crystal  system  functional  remark  ¹⁷O quadrupolar coupling constant C_Q [MHz]
amorphous indium gallium oxide with an atomic In:Ga ratio of 1:5  O atom (bonded to 3 Ga; 3.30 Å from the defect) at an O vacancy holding two H (charge 0; as two H on metals; the missing O was bonded to 3 Ga; nearest metals Ga at 2.0 Å, Ga at 2.1 Å, Ga at 2.5 Å, Ga at 3.4 Å and In at 3.5 Å)  HSE06 on r2SCAN geometries  such values missed their lab check; a learned potential made the glass  6.70